Computed values

* Sr2Ca2Bi2S (I4/mmm), -3% uniaxial strain along [001]: PET-MAD-S 1.6 (machine-learned potential) volume 33.6 A^3/atom
* In2Al2N3As (#35), with the lattice vectors of Ga2Al2N3As: HSE06 (remark: without LO-TO splitting) highest Γ-point phonon frequency 737 cm⁻¹